Simulation summary

Compound  Symmetry  Case  Functional  Result
CaCrMnP2  I-4m2  -3% biaxial strain in the (100) plane  hybrid DFT (HSE06)  DOS within ~0.2 eV of EF 0.315 states/eV per atom; electron spin polarization in an energy window around EF 25.80 %; maximum local spin moment 3.770 μ_B; strain energy Es 11.33 meV per atom; average in-plane normal stress (+ tensile, − compressive) -3.423 GPa
CoMo  No. 123  +1% biaxial strain in the (001) plane  DFT (r2SCAN)  DOS within ~0.2 eV of EF 0.581 states/eV per atom; avg. Fermi velocity vF 5.724 10⁵ m/s; strain energy Es 3.858 meV per atom; average in-plane normal stress (+ tensile, − compressive) 4.683 GPa
C4Ti4V  No. 87  -  optB88-vdW+SOC  DOS within ~0.2 eV of EF 0.571 states/eV per atom
C2GaNb4Zn  No. 187  -  DFT (PBEsol)  DOS within ~0.2 eV of EF 0.392 states/eV per atom; modulus of rigidity (Hill average) 108.8 GPa; E_VRH 271.6 GPa; single-crystal elastic constant C11 337.1 GPa; single-crystal elastic constant C12 103.0 GPa; single-crystal elastic constant C13 118.9 GPa